Calculated properties

a mean-field microkinetic model on RPBE//rev-vdW-DF2 (worse than guessing on published processes) run on thermal atomic layer deposition of TiSi2 from TiI4 followed by SiH4 and then H2 on the Si/Ti-terminated (131) surface of C54-TiSi2 (indexed with a < b < c), doses: 10 Pa for 2 s then 100 Pa for 10 s then 100 Pa for 10 s, with 5 s purges (remark: this model missed its lab check; some by-products' volatility is assumed; saturation is unsure, as dense layers rebuild the surface) finished: T_low of the atomic layer deposition window, scanned from 50 to 400 °C = 250 °C
LAK on r²SCAN geometries run on non-crystalline In–Ga–Zn oxide with [In]:[Ga]:[Zn] = 3:2:1, Ga atom (bonded to 5 O; 3.81 Å from the defect) at interstitial H (charge -1; as H on metal; nearest metals Zn at 1.7 Å, In at 1.8 Å, In at 2.6 Å, In at 3.3 Å and Ga at 3.7 Å) (remark: such values missed their lab check; a learned potential made the glass; usually not the lowest form at this charge; the sign means little, as η is near 1) finished: ⁷¹Ga C_Q = -12.5 MHz
rev-vdW-DF2 with HSE06 band edges run on Si2CN4 in Aea2, Y on Si's site, with the pure elements as reservoirs (remark: not converged with the cell's size; not checked against measurements) finished: defect formation energy at mid-gap = -0.10 eV, favoured charge state with the Fermi energy at the middle of the band gap = -1 e
DD-PBE0 on HSE06 geometries run on α-GaN, complex of an In substitutional on Ga and a B substitutional on Ga (In_Ga–B_Ga), charge +1, spin 1/2, about C1 symmetry, nucleus: Ga with 4 N at 1.93 to 1.95 Å, 1.93 Å from the atom with the most spin, the lower in isotropic coupling's size of 2 such finished: e²qQ/h for ⁶⁹Ga = 12.5 MHz, spin-up minus spin-down electron count in the atom's Voronoi cell = -0.004 electrons